| compound | system | method | remark | result |
|---|---|---|---|---|
| thermal ALD of CoSi2 on Si-terminated CoSi2(111) from Co(EtCp)2, then SiCl4, then H2 | doses: 10 Pa for 2 s then 100 Pa for 10 s then 100 Pa for 10 s, with 5 s purges | a mean-field microkinetic model on rev-vdW-DF2 (worse than guessing on published processes) | this model missed its lab check; growth from the precursor alone may be false; the model has no sink for the precursor's carbon, so any that stays limits growth; no growth of CoSi2, with solid SiC favoured; that may be false, as this functional puts deposition too far uphill | net per-cycle Co growth at 200 °C 0.00 atoms/nm²; net per-cycle Si growth at 200 °C 0.00 atoms/nm² |
| thermally driven ALD of CoSi by successive exposure of the mixed cobalt/silicon-terminated CoSi(100) surface to Co(tmeda)Cl$_2$, SiCl$_4$ and H$_2$ | doses: 10 Pa for 2 s then 100 Pa for 10 s then 100 Pa for 10 s, with 5 s purges, tmeda: tetramethylethylenediamine | a mean-field microkinetic model on rev-vdW-DF2 (worse than guessing on published processes) | this model missed its lab check; growth from the precursor alone may be false; the precursor already loosens a ligand as it lands; the model has no sink for the precursor's carbon, so any that stays limits growth; no growth of CoSi; that may be false, as this functional puts deposition too far uphill | net per-cycle Co growth at 100 °C 0.00 atoms/nm²; net per-cycle Si growth at 100 °C 0.00 atoms/nm² |
| thermal ALD of Co on Co(0001) using Co$_2$(CO)$_8$ and HCHO | doses: 10 Pa for 2 s then 100 Pa for 10 s, with 5 s purges | a mean-field microkinetic model on optB88-vdW//rev-vdW-DF2 (worse than guessing on published processes) | this model missed its lab check; the model has no sink for the precursor's carbon, so any that stays limits growth; saturation is unsure, as dense layers rebuild the surface; unlimited, CVD-like growth from an endless supply of gas, with solid C favoured | net per-cycle Co growth at 100 °C 87 atoms/nm²; net per-cycle Co growth at 200 °C 39 atoms/nm² |